Computed values

Compound; Space group; Case; Functional; Magnetic moment [μB/atom]
Mg₄Cr₃B₅; C2/m, no. 12; -; DFT-PBE; 0.00
Ti₃Se₄; C2/m, no. 12; under +3% shear between [001] and [010]; DFT-r2SCAN; 0.52
CrTiN2; P4/mmm; -3% uniaxial strain along [001]; DFT-PBE; 0.61
NaVOH₃; P-1, no. 2; keeping the NaNbOH₃ lattice; DFT-r2SCAN; 0.17
MnPO₄; Cmcm, no. 63; -; DFT-PBE; 0.67
W₃MnCo₄P₄; Pm, no. 6; -; DFT-PBEsol; 0.27
Mg₂₄LuEu₄; I-43m, no. 217; -; PBE+U; 1.05
Mn₂Fe₅Pt; Amm2, no. 38; -; revPBE; 2.05